1. NiTi (space group P31m): PBEsol net spin moment 0.00 μB per atom
2. V4N3, (100)-oriented slab, thickness ~8 Å, Cr replacing the outermost V atoms: r2SCAN (remark: doubtful) net spin moment 0.74 μB per atom
3. tetragonal Ti5RhCo4 (space group P4/mmm, No. 123): r2SCAN net spin moment 0.43 μB per atom
4. monoclinic Hf2VSnSe8 (space group P2/m, No. 10), two-dimensional structure, 2 ML: HSE06+D3(BJ) (remark: not the ground state) net spin moment 0.08 μB per atom
5. M-type GdTaO4(110) surface, 4.8 Å thick film: HSE06 net spin moment 1.17 μB per atom
6. tetragonal Ta5Fe(110) surface (space group P4/mmm, No. 123), 9.0 Å thick film: r2SCAN net spin moment 0.12 μB per atom
7. monoclinic FeBi2HfO6(010) surface (space group P21/c, No. 14), 12.0 Å thick film: AM05 net spin moment 0.40 μB per atom
8. cubic Ti3Ru(110) surface (space group Fm-3m, No. 225), 4.4 Å thick film: r2SCAN net spin moment 0.74 μB per atom
9. SrCo2Sb2 (space group I4/mmm), (101) surface, 12.0 Å film: HISS net spin moment 0.77 μB per atom
10. monoclinic Pt2Co5Al7 (space group P2/m, No. 10): LDA net spin moment 0.14 μB per atom
11. Na3LiMn2Br4Cl4 (space group Pm): PBEsol net spin moment 0.71 μB per atom
12. orthorhombic Co2PtCu2 (space group Immm, No. 71): PBEsol net spin moment 0.68 μB per atom